First-principles data

PBEsol run on cubic Cu in Fm-3m, adsorbed atomic Br on the (111) surface, unreconstructed vicinal (557) surface, close-packed A-type steps (square microfacet), terrace width 12.4 Å, one Br per 7.6 Å of step length, Br at a mid-terrace fcc hollow site, bound to 3 terrace Cu atoms finished: z − z(unrelaxed terrace) = 1.96 Å, minimum Br-Cu distance = 2.46 Å